DFT results

formula  space group  theory  d_NN(V–Se) [Å]  d_NN(Cr–Se) [Å]  d_NN(Mn–Se) [Å]
CrMn2Se6V  R3  r2SCAN  2.53  2.54  2.55